{"compound": "intermetallic Pt2Zn(105) slab", "space_group": "I4/mmm", "method": "r²SCAN", "surface energy per unit area [J/m^2]": 1.72}
{"compound": "orthorhombic perovskite LaGaO3", "method": "HSE06", "net magnetic moment μ [μ_B/atom]": 0.00}
{"compound": "Gd2NH3", "space_group": "I-42d", "method": "r²SCAN", "remark": "the magnetic order is undecided", "net magnetic moment μ [μ_B/atom]": 2.33}
{"compound": "intermetallic Ru2ZnSn(21-30) slab", "space_group": "P6_3/mmc", "method": "r2SCAN+rVV10", "work function φ [eV]": 4.59}